Formula, Symmetry, Theory, Remark, Conduction-band effective mass [m_0]
Zn2GeTe4, I-42m, DFT-r2SCAN, -, 0.47
LiZrRuAs, F-43m, DFT-r2SCAN, -, 0.38
Sr4PBiO, I4mm, optPBE-vdW, -, 0.26
AgCdAsO4, I-4, DFT-PBEsol, -, 0.35
CaTi2S5, C2, r²SCAN+rVV10, doubtful: the gap is so narrow that the bands may be inverted, 1.41
kesterite copper cadmium germanium sulfide, -, DFT-PBEsol, -, 0.08
LuYTl2Te3S, Pm, DFT-PBEsol, doubtful, 0.72
Mg3SeO2, Cmc21, DFT-HSE06, -, 0.25